{"compound": "amorphous InGaZnO4 (cooled at 270 K/ps)", "system": "O atom (bonded to 1 In, 2 Ga and 1 Zn; 2.73 Å from the defect) at an O vacancy (charge 0; the missing O was bonded to 2 In, 1 Ga and 1 Zn; nearest metals Zn at 1.8 Å, In at 1.9 Å, In at 2.7 Å, Ga at 3.3 Å and Ga at 3.5 Å)", "method": "r2SCAN", "remark": "not checked against measurements; a learned potential made the glass; includes a lasting rearrangement of the glass; with the core hole its sign may differ", "initial-state oxygen 1s core-electron binding energy minus its mean value in the film without defects [eV]": 0.43, "O 1s binding energy shift without final-state effects, relative to the same atom in the absence of the defect [eV]": -0.17}